Computed values

an extra He atom in amorphous W2N, in one cell, at the highest saddle of the easiest endless path, with nearby atoms W 1.85, W 2.04, N 2.27 Å away / r2SCAN (remark: a learned potential made the glass) / Bader effective charge of He -0.14 e / approximate partial molar volume of helium (per atom) 6.1 Å^3 / maximum atomic displacement in the host (occurring for W) 0.34 angstrom
an extra He atom in amorphous TaN, in one cell, at the most stable site, with nearby atoms N 2.16, N 2.30, N 2.33, N 2.41, Ta 2.49, Ta 2.65, Ta 2.97, Ta 3.01, Ta 3.06, Ta 3.09 Å away / r2SCAN (remark: a learned potential made the glass) / Bader effective charge of He -0.05 e / approximate partial molar volume of helium (per atom) 2.0 Å^3 / maximum atomic displacement in the host (occurring for N) 0.14 angstrom